First-principles data

orthorhombic ordered In0.2Ga0.8P0.4Sb0.6 (space group Imm2, no. 44)
functional: GGA-PBEsol
calculated bandgap energy: 0.00 eV

Nb2V2CN3 (space group Imm2), (100) surface, 5.7 Å film
functional: r2SCAN meta-GGA
γ_surf: 2.99 J m⁻²

monoclinic Ge2N4Si (010) (space group P21/m, no. 11), d_slab = 7.6 Å
functional: DFT-LDA
conduction band minimum below the vacuum level: 5.15 eV

tetragonal AlAs3In2 (space group I-4m2, no. 119), tellurium incorporated on the arsenic sublattice (next to 2 Al and 2 In), 16.7% Te substitution
functional: GGA-PBEsol
calculated energy separation between the highest filled and lowest empty states: 0.000 eV